First-principles data

Sr2ZnSb2 in Cmc21 was studied in HSE06, where its theoretical band gap equals 1.0 eV.
Zr5RhZn4 in P4/mmm was studied in HISS, where its theoretical band gap equals 0.0 eV.